formula & symmetry & case & functional & remark & result \\
\hline
CdHgZn2Se4 & P3m1 & at 4 GPa & PBEsol & - & lowest zone-center optical phonon frequency (negative if imaginary) 11.27 cm^-1 \\
tetragonal MnBaP & P4/nmm & - & HSEsol & doubtful: it relaxed to a cell whose proportions differ from the given one's by over 8% & lowest zone-center optical phonon frequency (negative if imaginary) 61.39 cm^-1 \\
Ba2LaRuO6 & R-3 & -1.5% biaxial strain in the (0001) plane & HSE06 & not the ground state & lowest zone-center optical phonon frequency (negative if imaginary) -48.96 cm^-1 \\
trigonal SnAlTe3 & P-31m & under biaxial strain of +2% in the (0001) plane, other dimensions fixed & LDA & - & lowest zone-center optical phonon frequency (negative if imaginary) 33.13 cm^-1 \\
monoclinic zinc chromate (ZnCrO4) & P2/c & - & PBEsol & - & lowest zone-center optical phonon frequency (negative if imaginary) -89.94 cm^-1 \\
rhombohedral Ga4InN2As3 & R3m & at 3 GPa & r2SCAN & - & lowest zone-center optical phonon frequency (negative if imaginary) 33.23 cm^-1 \\
trigonal Mo3S3Se2Te & P3m1 & under uniaxial strain of +0.8% in the [1-100] direction & rVV10 & - & lowest zone-center optical phonon frequency (negative if imaginary) 19.94 cm^-1 \\
tetragonal SnHgCuNaSe4 & I-4 & - & PBEsol & - & lowest zone-center optical phonon frequency (negative if imaginary) 31.26 cm^-1 \\
tetragonal RhV8 & I4/mmm & under uniaxial strain of +2.4% in the [001] direction & PBEsol & - & lowest zone-center optical phonon frequency (negative if imaginary) 144.4 cm^-1 \\
tetragonal sodium gallate (NaGaO2) & I-42d & - & r2SCAN & - & lowest zone-center optical phonon frequency (negative if imaginary) 144.5 cm^-1; one-third of the trace of the high-frequency dielectric tensor 2.947; n_avg (long-wavelength limit, mean over directions) 1.717; extraordinary minus ordinary refractive index 0.020 \\
monoclinic BiLuRa2O6 & C2/m & fixed Ra2LaBiO6 cell & PBEsol & - & lowest zone-center optical phonon frequency (negative if imaginary) 42.33 cm^-1 \\
BeZnGe2Bi4 & I-4 & - & SevenNet-l3i5 (machine-learned potential) & - & lowest zone-center optical phonon frequency (negative if imaginary) 28.13 cm^-1 \\
orthorhombic Li2KF3 & Immm & (010) plane strained biaxially by -1.6% & PBEsol & - & lowest zone-center optical phonon frequency (negative if imaginary) 124.0 cm^-1 \\
tetragonal RhTi2 & I4/mmm & (001) plane strained biaxially by -3.6% & PBEsol & - & lowest zone-center optical phonon frequency (negative if imaginary) 185.6 cm^-1 \\
D022 VPd3 & I4/mmm & +2% biaxial strain in the (001) plane, other dimensions held & PBEsol & - & lowest zone-center optical phonon frequency (negative if imaginary) 127.7 cm^-1 \\
tetragonal BiZrY & I4/mmm & fixed ScZrBi cell & HSE06 & - & lowest zone-center optical phonon frequency (negative if imaginary) 68.33 cm^-1 \\